At the DFT-HSE06 level, Cu at the Hf position (Cu_Hf) in monoclinic HfO₂ (net spin 1 μB at charge -2 and 0 μB at charge -3) (remark: such barriers missed their lab check, and real ones can be far lower) shows a classical electron capture barrier at charge -2 from the configuration coordinate diagram of 0.02 eV and a ΔEb for e⁻ capture (Marcus), initial charge state -2 of 0.01 eV.
At the DFT-r2SCAN level, O at the N position (O_N) in beta-Si₃N₄ (on the N site with 3 Si neighbours at a mean 1.74 Å, net spin 1 μB at charge -2 and 0 μB at charge -3, in a metastable form at charge -3) (remark: it has rearranged away from the named sites; one charge is never the lowest (negative U); such barriers missed their lab check, and real ones can be far lower) shows a classical electron capture barrier at charge -2 from the configuration coordinate diagram of 0.07 eV, a ΔEb for e⁻ capture (Marcus), initial charge state -2 of 0.06 eV and a hole capture barrier from Marcus theory (initial charge state -3) of 2.49 eV.